DFT results

KAgCu2Br4 (space group No. 23) by vdW-DF3-opt2 => reciprocal of the direction-averaged inverse hole effective mass 1.077 mₑ